| Formula | Symmetry | Method | Energy of formation [eV/atom] |
|---|---|---|---|
| PbCuAsO4 | P-1 | HSE06+D3 | -1.1 |
| CeHf7O16 | P1 | HSE06 | -3.6 |